Simulation summary

formula  system  functional  remark  work function φ [eV]
niobium disulphide  two-dimensional crystal  revPBE  -  6.00
vanadium diselenide  two-dimensional crystal, in the SnSe2 lattice  DFT-PBE  -  5.67
NbMoSe4  two-dimensional crystal, biaxial strain ε∥ = -0.8%  DFT-r2SCAN  -  5.61
tantalum(IV) sulfide  two-dimensional crystal  DFT-r2SCAN  -  5.16
NbSeTe  sheet  DFT-PBEsol  doubtful  5.28
WNbTe4  two-dimensional crystal  DFT-PBEsol  -  4.96
PdNb2S4Se2  two-dimensional crystal  DFT-r2SCAN  -  5.68
HfSnSe2Te2  two-dimensional crystal, in the HfTiSe2Te2 lattice  DFT (LDA)  doubtful  5.30
PdNb2Se6  two-dimensional crystal  DFT-PBEsol  -  5.22
tantalum diselenide  two-dimensional crystal  DFT-r2SCAN  -  5.55
tantalum nickel selenide  two-dimensional crystal  DFT-r2SCAN  -  5.12
WSSe  two-dimensional crystal  DFT-r2SCAN  doubtful  4.33
gallium(III) phosphide  two-dimensional crystal, in the InP lattice  DFT-PBEsol  doubtful  5.73
PbSnSe3  sheet, +2.4% uniaxial strain in its plane, at right angles to a shortest lattice vector  rev-vdW-DF2  doubtful  5.94
CuSnO2  sheet, -1% uniaxial strain along a shortest lattice vector  PBE+D3(BJ)+U  doubtful  5.30
TiMoS2Se2  two-dimensional crystal  DFT-r2SCAN  -  5.34
In2Te3  sheet  DFT (LDA)  -  5.47
ordered WS0.5Se1.5  two-dimensional crystal  BLYP  -  4.95
SnSeTe  sheet  DFT-PBEsol  doubtful  5.30
TaWS3Se  two-dimensional crystal  r²SCAN+rVV10  doubtful  5.78
HfVS4  sheet  DFT (LDA)  -  5.88
AsNbS4  two-dimensional crystal  DFT-PBEsol  doubtful  5.80
ordered ReS0.5Se1.5  two-dimensional crystal  DFT-r2SCAN  doubtful  4.24
Sn2VSe6  two-dimensional crystal  DFT-r2SCAN  -  5.84